[r2SCAN] Na4P4O8N4H4·2H2O (11-1) surface (C2/c, no. 15), H (out of PONH3) termination above OH (out of NaO2NH2), H (out of NaO2H), O, NaO2 (out of NaO2H), NaONH (out of NaO2NH2), PH, Na, PONH2 (out of PONH3) and NaPO: energy of occupied surface states above the valence band maximum = 0.20 eV, depth of empty surface states below the conduction band minimum = 0.22 eV, azimuthally averaged tensile surface stress = 0.0 N/m
[r2SCAN+U] CoB2O4 (C2/c), (100) surface, ending in B over 2 O: displacement of surface boron atoms away from the middle of the slab = -0.28 angstrom
[r2SCAN] NdAuSb (10-10) surface (P63/mmc, no. 194), AuSb termination above 2 Nd: surface formation energy = 0.97 J/m2
[r2SCAN with HSE06 band edges] Na2Cu4S3 (C2/m, no. 12), Cu-site vacancy, Wyckoff position 4i (0.48, 0, 0.62), at the chemical potential limit that most favours the defect: midgap formation energy = -0.30 eV
[r2SCAN] cubic antiperovskite copper palladium nitride (111) surface, N termination above PdCu3: work function = 5.88 eV
[HSE06] IGZO (InGaZnO4) (P2/m, no. 10), Sn-for-In substitution next to an O-site vacancy, ordered alloy phase: net spin magnetic moment m_s at defect charge +3 = 0 μB, net spin magnetic moment m_s at defect charge +1 = 0 μB
[r2SCAN with HSE06 band edges] YBi(PO4)2 (I-4m2, no. 119), Mg-for-Y substitution, in the growth environment that most promotes this defect (remark: further charges may be stable): midgap formation energy = -0.13 eV
[r2SCAN+rVV10 with HSE06 band edges] HgZn3Te4 (Pmn21, no. 31): p-type doping limit above the VBM = -0.54 eV, E_C − E_F at the n-type dopability limit = 0.49 eV
[HSE06] Ta3O6N (010) surface (Cm, no. 8), Ta3O6N termination above Ta3O6N, from the bulk band edges: VBM depth below vacuum = 7.60 eV
[r2SCAN with HSE06 band edges] CsPbAsO4 (P21/m, no. 11), F-for-O substitution, Wyckoff position 2e (0.91, 0.25, 0.69), at the chemical potential limit most favorable to the defect: midgap formation energy = 0.94 eV
[HSE06] AgCuGa2O4 (P-6m2, no. 187), O-site vacancy, Wyckoff position 2g (0, 0, 0.18) (remark: further charges may be stable): (+/0) defect level above the top of the valence band = 0.43 eV, donor ionization energy (+/0) = 1.21 eV
[HSE06] Cu2MgSnTe4 (I-42m), Zn on Cu's site: (+/0) defect level above the top of the valence band = 0.90 eV, donor ionization energy (+/0) = 0.03 eV
[r2SCAN] RuP3 (100) surface (P-1, no. 2), P termination above 2 P, from the bulk band edges: VBM depth below vacuum = 5.24 eV
[HSE06] Cd2SnSiAs4 (101) surface (I-4, no. 82), Cd termination above As and Sn, from the bulk band edges: electron affinity (EA) = 4.16 eV
[r2SCAN+rVV10 with HSE06 band edges] C10H12CdN4O4 (P-1, no. 2), S-for-O substitution, 2i, frac. coords. 0.13 0.29 0.89, atomic μ fixed by the host's decomposition phases (remark: further charges may be stable): midgap formation energy = 1.75 eV
[r2SCAN] Heusler Co2MnGa (Fm-3m, no. 225), neutral Ga-site vacancy, Ga-rich limit (remark: ends as Co on Ga's site beside a vacancy of Co): formation enthalpy = 1.85 eV